Formula  Space group  Case  Theory  D(E) averaged from about 0.4 eV below to about 0.4 eV above EF [states/eV per atom]
HfZrGe₂As₂  P4mm  neutral Hf antisite on the Zr site (Hf_Zr), 24-atom supercell  DFT (PBEsol)  0.333
YPd2Sn  P63/mmc  -  DFT (r2SCAN)  0.462
lanthanum yttrium oxide La₂YO₃  P-3m1  -  BEEF-vdW  0.446
In3Se4  P-43m  -  mBEEF  0.353
Pd3Te2  Cmcm  Pt substituting for Pd (9-fold site), 8.33% Pt  AM05  0.556
Ge₂SiC  R3m  substitutional Ga impurity at the Si site (Ga_Si) (next to 3 C and 1 Si), Ga doping level: 12.5%  optB86b-vdW  0.126
tin germanide Sn₄Ge₃  P1  neutral vacant Ge site (Va_Ge) (site 6 of 6), 28-atom supercell  DFT-LDA  0.276
Ge4Si11C  Cm  neutral H interstitial, 32-atom cell  DFT (r2SCAN)  0.077
BaNiSiGe  Pm  -  DFT (r2SCAN)  0.561
intermetallic La₂Rh₃CuAl₄  P-4m2  substitutional Pt impurity at the Cu site (Pt_Cu), substitution level 1/4  DFT (PBEsol)  0.721
intermetallic Ti₃Pt₂Ga  P4/mmm  -  hybrid DFT (HSE06)  0.701
intermetallic AuAg₄In₇  Amm2  -  v2-sregTM  0.378